| compound | symmetry | case | theory | remark | result |
|---|---|---|---|---|---|
| zinc-blende GeSi | F-43m | Pd on Ge's site | HSE | - | distance from the Pd atom to its nearest neighbour, Si (charge 0) 2.31 Å; displacement of the Pd atom from the lattice site (charge 0) 0.25 Å; distance from the Pd atom to its nearest neighbour, Si (charge -1) 2.31 Å; displacement of the Pd atom from the lattice site (charge -1) 0.18 Å; distance from the Pd atom to its nearest neighbour, Si (charge -2) 2.27 Å; displacement of the Pd atom from the lattice site (charge -2) 0.08 Å |
| gaseous InMe(NEtMe) | - | name: (ethylmethylamido)(methyl)indium | ωB97X-D3(BJ) | - | Hirshfeld charge on the In atom 0.39 e; Hirshfeld charge on the methyl ligand -0.16 e; Hirshfeld charge on the ethylmethylamido ligand -0.23 e; Hirshfeld spin population on the In atom 0.69; Hirshfeld spin population on the methyl ligand 0.20; Hirshfeld spin population on the ethylmethylamido ligand 0.11 |
| amorphous MoO3 surface bearing 4.1 OH groups per square nanometer, a model of the native oxide on Mo metal | - | MoO2Br2 adsorbed, surface cell area 1.46 nm² | ωB97M-V//r2SCAN+rVV10 | not checked against measurements; one patch of a glass that a learned potential made | molecular adsorption energy (negative if bound) -0.71 eV |
| wz-Al0.67Sc0.33N with a cation-site Y concentration of 16.7% | - | zero external stress, random alloy modelled by one Al24Sc16Y8N48 SQS | HSE | not checked against measurements | lattice constant a 3.405 Å; lattice constant c 5.009 Å |
| wurtzite GaN with Sc on 29.2% of the cation sites | - | stress-free, one quasi-random Ga34Sc14N48 cell | r²SCAN | - | lattice constant a 3.288 Å; lattice constant c 5.210 Å |
| the gas-phase reaction AlMe2(NHtBu) → AlMe2 + NHtBu | - | - | PBE0-D3(BJ) | not checked against measurements | bond dissociation enthalpy at 298 K 405.2 kJ/mol; reaction entropy at 298 K and 1 bar 189 J/(mol K) |
| aqueous-phase Si–N bond cleavage by H2O in the silicon nitride model cluster Si(NH2)2(OH)-NH2 | - | 3 additional explicit water molecules, pure water, associative mechanism | PBE0-D3(BJ)/SMD//B3LYP-D4 | this method missed its lab check | Gibbs energy of the reactant complex relative to the separated reactants (25 °C) 2.6 kJ/mol; Gibbs energy of the first transition state relative to the separated reactants (Si-O forms and 2 H transfers, 25 °C) 49.2 kJ/mol; Gibbs energy of the intermediate relative to the separated reactants (adduct, 25 °C) -9.9 kJ/mol; Gibbs energy of the second transition state relative to the separated reactants (Si-N breaks, 25 °C) -1.8 kJ/mol; Gibbs energy of the product complex relative to the separated reactants (25 °C) -64.8 kJ/mol |
| bare Ru(0001) surface | - | reaction Hf(NMe2)4 → C8H23HfN4* + H* (by C-H scission; Hf(NMe2)4 = tetrakis(dimethylamido)hafnium) at a full inhibitor layer of butanal (bound by butanal → C4H7O* + ½ H2; 3.8 per nm²), less one molecule per cell,, surface cell area 1.57 nm² | rev-vdW-DF2//r2SCAN+rVV10 | not checked against measurements | transition-state energy (relative to the separated reactants) -0.14 eV; activation barrier (from the adsorbed state) 0.41 eV; shift of the transition-state energy by the inhibitor (inhibited less uninhibited surface, each at its best site) 2.69 eV; reaction energy (from the separated reactants to the adsorbed products) -0.68 eV |
| zircon-type ZrSiO4 | - | Zr vacancy (VZr), charge +1, spin 1/2, about C1 symmetry, nucleus: O with 2 O at 1.42 to 1.43 Å, part of the defect, 2.97 Å from the atom with the most spin | r2SCAN on HSE06 geometries | the state is in doubt | quadrupole coupling eQVzz/h of ¹⁷O 25.3 MHz; net spin on the atom (in its Voronoi cell) 0.000 electrons |
| MoS2 (monolayer) | - | one impact of a neutral 25 eV He atom, incident along the normal, on a line that passes 1.44 Å from S at the top and 1.89 Å from S at the top, slab at 0 K, at the moment of the greatest force on the projectile | r2SCAN molecular dynamics | one trajectory, not a mean | force on the projectile 7.4 eV/Å; distance from the projectile to the nearest S atom 1.52 Å; depth of the projectile (below the host's highest atom, negative above it) -0.24 Å; kinetic energy of the projectile 19.92 eV |
| c-Si (Fd-3m) at a substitutional B doping level of 3.9×10²⁰ cm⁻³ (atomic fraction 0.781%) | - | neutral dopants arranged periodically, fixed undoped r2SCAN cell, without spin-orbit interaction | HSE06 on r2SCAN geometries | this method missed its lab check | optical effective mass (undoped host with as many holes in rigid bands) 0.350 m_e; unscreened plasma energy (undoped host with as many holes in rigid bands) 1.23 eV |
| 4H-SiC | P63mc | F on C's site next to a vacancy of Si, 4H polytype, charge +2, spin 3/2, on the hexagonal site of Si and the quasi-cubic site of C, about Cs symmetry, nucleus: F with 2 Si at 1.89 to 1.90 Å, part of the defect, 3.29 Å from the atom with the most spin | PBEsol on HSE06 geometries | a state with opposed spins is lower; not HSE06's ground state | net spin on the atom (in its Voronoi cell) 0.024 electrons |
| amorphous In-Ga oxide (In:Ga = 3:1) | - | O atom (bonded to 4 In; 2.52 Å from the defect) at an O vacancy holding one H (charge -1; as H on metal; the missing O was bonded to 4 In; nearest metals Ga at 1.6 Å, In at 2.2 Å, In at 2.3 Å, In at 2.6 Å and In at 3.7 Å) | LAK on r2SCAN geometries | such values missed their lab check; a learned potential made the glass; it may ionize in a larger cell; metals trap two of the electrons, and in HSE06 such forms are almost never as stable as charge +1 | quadrupole coupling C_Q of ¹⁷O 2.83 MHz |
| bixbyite indium oxide | Ia-3 | complex of In-site Ga and the In vacancy (GaIn–VIn), charge 0, spin 1/2, on the In site with 6 O at a mean 2.19 Å and the In site with 6 O at a mean 2.19 Å, about C1 symmetry, nucleus: In with 6 O at 2.09 to 2.49 Å, 2.49 Å from the atom with the most spin | r2SCAN on HSE06 geometries | - | quadrupole coupling eQVzz/h of ¹¹⁵In 261 MHz; net spin on the atom (in its Voronoi cell) -0.001 electrons |
| baddeleyite-type hafnium oxide | - | Hf-site Cd (CdHf), net charge -2 e | r²SCAN | such values missed their lab check, which had only other elements; the frozen core may make Hf's shifts 10 to 20% too large | initial-state Hf 4f binding-energy shift from the perfect crystal (one atom 3.3 Å from the defect's centre) -0.57 eV; initial-state Hf 4f binding-energy shift from the perfect crystal (one atom 3.4 Å from the defect's centre, the lower in value of 2 sorts there) -0.53 eV; initial-state Hf 4f binding-energy shift from the perfect crystal (mean over 3 atoms 3.4 Å from the defect's centre, the higher in value of 2 sorts there) -0.42 eV; initial-state Hf 4f binding-energy shift from the perfect crystal (one atom 3.5 Å from the defect's centre, the lower in value of 2 sorts there) -0.55 eV; initial-state Hf 4f binding-energy shift from the perfect crystal (one atom 3.5 Å from the defect's centre, the higher in value of 2 sorts there) -0.43 eV; initial-state Hf 4f binding-energy shift from the perfect crystal (one atom 3.9 Å from the defect's centre) -0.58 eV |
| an isolated pair of neutral Kr and Zr atoms | - | lowest electronic state found, spin-unrestricted | scalar-relativistic r2SCAN | - | expectation value of S² (0.3 Å apart) 2.00; expectation value of S² (0.35 Å apart) 0.00; expectation value of S² (0.4 Å apart) 0.00; expectation value of S² (0.45 Å apart) 0.00; expectation value of S² (0.5 Å apart) 2.00; expectation value of S² (0.6 Å apart) 0.00 |
| arsenic-doped Si3Ge (P-4m2) containing 1.9×10²⁰ cm⁻³ of substitutional As_Ge (1.56% of that sublattice) | - | ordered alloy supercell, periodic charge-neutral doping, pristine r2SCAN lattice constants, SOC not included | r²SCAN | not checked against measurements | band velocity relative to the undoped band's (corrected for the array's band folding, at the Fermi surface) 0.99; spectral weight kept by the unfolded band (at the Fermi surface) 93 %; share of the band on As (at the Fermi surface) 2.3 %; share of the band on the replaced atom before doping (at the Fermi surface) 0.6 % |
| diniobium carbide (Nb2C) | P-3m1 | geometry optimized at the r²SCAN level | LAK + Boltzmann transport with a constant relaxation time | the same calculation in r2SCAN missed its lab check on Hall coefficients for a constant mean free path; the lattice has imaginary phonons at 295 K in one or more functionals | ordinary weak-field Hall coefficient at 295 K (negative if electron-like) (field along a) -31.6 ×10⁻¹⁰ m³/C; ordinary weak-field Hall coefficient at 295 K (negative if electron-like) (field along c) -22.6 ×10⁻¹⁰ m³/C; ordinary weak-field Hall coefficient at 295 K (negative if electron-like) (averaged over directions) -28.6 ×10⁻¹⁰ m³/C |
| Hf(OMe)4 adsorbed on bare Cu(111) | - | non-dissociative adsorption, θ = 1.14 nm⁻² | vdW-DF2 | - | shortest bond from adsorbate Hf to surface Cu 3.04 Å |
| ruthenium monosilicide (RuSi) | Pm-3m | one F atom captured by the Si monovacancy, 8 Ru and 6 Si around F, counting Si vacancy formation relative to pure Si, F supplied by HF with loss of H2 | PBEsol on rescaled r2SCAN geometries | not checked against measurements | solution energy (without zero-point energy) 3.22 eV; solution energy (with zero-point energy from r2SCAN) 3.14 eV |
| bcc Mo(001) / Si-terminated fluorite CoSi2(001) junction | - | from bottom to top, interface supercell of 13:9 surface cells, strain no more than 0.4%, close-packed rows 34° off those of the crystal before | GGA-PBEsol | the same calculation in r2SCAN missed its lab check; an idealized interface | work of adhesion (between the lower Mo and the upper CoSi2) 4.64 J/m² |
| indium arsenide (InAs) | P63mc | γ-line for a rigid shift of 1/3[-12-10] on the (10-10) plane, short-spacing cut, adjacent atomic layers separated by 1.24 Å | r²SCAN | not checked against measurements | unstable stacking fault energy (also relaxed sideways) 1367 mJ/m²; fraction of the slip at the energy's maximum (also relaxed sideways) 0.5 |
| cubic aluminum antimonide | - | Al-site P (PAl) | DD-RSH-CAM | - | distance from the P atom to its nearest neighbour, Sb (charge -1) 2.58 Å; displacement of the P atom from the lattice site (charge -1) 1.37 Å; distance from the P atom to its nearest neighbour, Al (charge -2) 2.51 Å; displacement of the P atom from the lattice site (charge -2) 1.18 Å |
| bare TiN(100) | - | MoF6 adsorbed on a full inhibitor layer of butanal (bound by butanal → C4H7O* + ½ H2; 5.6 per nm²), 1.78 nm² cell | transition-state theory on optB88-vdW//r2SCAN+rVV10 | not checked against measurements; it binds more strongly between the inhibitors; the adsorbed precursor is ionized, so this holds only at about one per cell; with estimated vibrations | Arrhenius activation energy of molecular desorption (400 °C) 1.23 eV; log10 of the rate constant of molecular desorption in s⁻¹ (250 °C) 3.4; log10 of the rate constant of molecular desorption in s⁻¹ (400 °C) 6.1; log10 of the rate constant of molecular desorption in s⁻¹ (550 °C) 7.8 |